With DFT-LDA, we obtain for Fe4As in Pm-3m (remark: doubtful) a spin polarization ratio near the Fermi energy of -63.55 %.
Calculations on Pr<sub>2</sub>CoTiO<sub>6</sub> in Fm-3m, #225 with DFT (PBEsol) (remark: doubtful) yield a spin polarization ratio near the Fermi energy of 99.96 %.
Calculations on SrFe<sub>2</sub>PbO<sub>6</sub> in P4/mmm, #123 (under 8 GPa) with DFT-LDA yield a spin polarization ratio near the Fermi energy of -8.40 % and a maximum local spin moment of 2.278 μB.
With DFT (PBE), we obtain for Fe5ZnO8 in F-43m (-2.4% uniaxial strain along [110]) a spin polarization ratio near the Fermi energy of -39.17 %, a maximum local spin moment of 3.821 μB, an energy relative to the unstrained structure of 3.346 meV atom⁻¹ and a uniaxial normal stress (compression negative) of -3.968 GPa.
With optB88-vdW, we obtain for LaVSe<sub>4</sub> in P-6m2, #187 a spin polarization ratio near the Fermi energy of 99.06 % and a maximum local spin moment of 2.219 μB.
Calculations on Mg2LaNi9 in R-3m (-0.5% biaxial strain in the (0001) plane) with DFT (PBEsol) (remark: doubtful) yield a spin polarization ratio near the Fermi energy of -19.24 %.
With r2SCAN meta-GGA, we obtain for HfVO<sub>4</sub> in P2<sub>1</sub>/c, #14 a spin polarization ratio near the Fermi energy of 99.66 % and a maximum local spin moment of 1.020 μB.
Calculations on Ba<sub>2</sub>RuNbO<sub>6</sub> in P4/mmm, #123 with r2SCAN meta-GGA (remark: doubtful) yield a spin polarization ratio near the Fermi energy of -72.75 %.
Calculations on B1 CrN with DFT (PBEsol) (remark: not the ground state; doubtful) yield a spin polarization ratio near the Fermi energy of 56.17 %.
With DFT (PBEsol), we obtain for YRu<sub>3</sub>GaBi in P-6m2, #187 (remark: doubtful) a spin polarization ratio near the Fermi energy of -11.99 %.
With r2SCAN meta-GGA, we obtain for MnFePd<sub>6</sub> in Fm-3m, #225 (+3% biaxial strain in (001), no Poisson relaxation) (remark: doubtful) a spin polarization ratio near the Fermi energy of -40.94 %.
Calculations on HfVN<sub>2</sub> in P4/mmm, #123 with r2SCAN meta-GGA (remark: doubtful) yield a spin polarization ratio near the Fermi energy of 40.86 % and a maximum local spin moment of 1.797 μB.
With DFT (PBEsol), we obtain for a two-dimensional (2D) nanosheet of VSTe a spin polarization ratio near the Fermi energy of -46.65 % and a maximum local spin moment of 0.607 μB.
With DFT (PBE), we obtain for ordered Na<sub>0.5</sub>Li<sub>0.5</sub>MnSe<sub>2</sub> in Pm, #6 a spin polarization ratio near the Fermi energy of 99.76 % and a maximum local spin moment of 3.721 μB.
Calculations on Cr<sub>2</sub>CoGa in Fm-3m, #225 with DFT (PBE) yield a spin polarization ratio near the Fermi energy of 60.68 %.
With DFT-LDA, we obtain for Li2ErIn in Fm-3m a spin polarization ratio near the Fermi energy of -91.48 % and a maximum local spin moment of 2.399 μB.
Calculations on LaCeH<sub>6</sub> in R-3m, #166 (+1.5% (11-20) biaxial strain) with DFT (PBE) yield a spin polarization ratio near the Fermi energy of 99.07 %, a maximum local spin moment of 0.947 μB, an energy relative to the unstrained structure of 2.352 meV atom⁻¹ and an avg. in-plane stress (+ = tension) of 2.667 GPa.
With vdW-DF-cx, we obtain for Sr<sub>2</sub>TiRuO<sub>6</sub> in P4/mmm, #123 (remark: doubtful) a spin polarization ratio near the Fermi energy of 11.75 % and a maximum local spin moment of 0.200 μB.
Calculations on MnPb in P2<sub>1</sub>3, #198 with DFT (PBEsol) yield a spin polarization ratio near the Fermi energy of -45.02 % and a maximum local spin moment of 3.301 μB.
With DFT (PBE), we obtain for a two-dimensional (2D) nanosheet of VSnSe<sub>4</sub> (remark: doubtful) a spin polarization ratio near the Fermi energy of 61.85 % and a maximum local spin moment of 1.000 μB.
Calculations on CoCdO<sub>3</sub> in Pnma, #62 with LAK (remark: doubtful: differences from other cells or methods may come from unequal k-meshes, smearings or other settings) yield a spin polarization ratio near the Fermi energy of -34.55 %.
With DFT (PBEsol), we obtain for BaCoSO in Cmcm, #63 (remark: doubtful) a spin polarization ratio near the Fermi energy of -46.10 %.
Calculations on Cu<sub>2</sub>ZnSnO<sub>4</sub> in P-3m1, #164 (+1.5% (0001) biaxial strain) with DFT (PBEsol) yield a spin polarization ratio near the Fermi energy of -43.54 %, a maximum local spin moment of 0.168 μB, an energy relative to the unstrained structure of 2.223 meV atom⁻¹ and an avg. in-plane stress (+ = tension) of 1.945 GPa.
With DFT (PBEsol), we obtain for a two-dimensional (2D) nanosheet of VWSe<sub>4</sub> (using the MoWSe<sub>4</sub> cell parameters) (remark: doubtful) a spin polarization ratio near the Fermi energy of -13.61 %.
Calculations on VMn3O8 in R-3m (+0.75% uniaxial strain along [11-20]) with DFT-LDA (remark: doubtful: the average over energy may be far from the value at the Fermi level itself, and can even change the other way) yield a spin polarization ratio near the Fermi energy of 6.81 %.
Calculations on Sr<sub>2</sub>ZrRuO<sub>6</sub> in I4/m, #87 (-4.5% biaxial strain in (001), no Poisson relaxation) with r²SCAN+rVV10 yield a spin polarization ratio near the Fermi energy of -100 % and a maximum local spin moment of 1.438 μB.
Calculations on HfNb2VO8 in Cmmm (+1.6% uniaxial strain along [001], other dimensions held) with optB86b-vdW yield a spin polarization ratio near the Fermi energy of 64.47 % and a maximum local spin moment of 1.827 μB.
Calculations on CaRuO<sub>2</sub>Se in P4/mmm, #123 with DFT (PBE) (remark: doubtful) yield a spin polarization ratio near the Fermi energy of 17.31 % and a maximum local spin moment of 0.382 μB.
Calculations on VNbS<sub>4</sub> in P-6m2, #187 with DFT-LDA (remark: doubtful) yield a spin polarization ratio near the Fermi energy of -12.05 %.
Calculations on WTi<sub>3</sub>O<sub>8</sub> in C2/m, #12 (-1% (001) biaxial strain) with DFT (PBEsol) (remark: doubtful: the run may have ended in a false, metastable or unconverged electronic or spin state) yield a spin polarization ratio near the Fermi energy of 9.96 % and a maximum local spin moment of 0.132 μB.
With DFT (PBEsol), we obtain for MnTe in Fm-3m (remark: not the ground state) a spin polarization ratio near the Fermi energy of -35.64 % and a maximum local spin moment of 3.874 μB. Experimentally, MnTe (NiAs type, P63/mmc) has an ordered moment of 5 μB (for Mn).
Calculations on NbTi<sub>3</sub>O<sub>8</sub> in R-3m, #166 (under 2.5 GPa) with DFT (PBEsol) (remark: doubtful) yield a spin polarization ratio near the Fermi energy of 54.68 %.